Simulation summary

When tetragonal Pd<sub>4</sub>Se in P-42<sub>1</sub>c is calculated with r2SCAN+rVV10, the magnetic moment per atom is 0.00 μB/atom. We ran r2SCAN on orthorhombic TaFeAs in Pnma and found that its magnetic moment per atom is 0.00 μB/atom.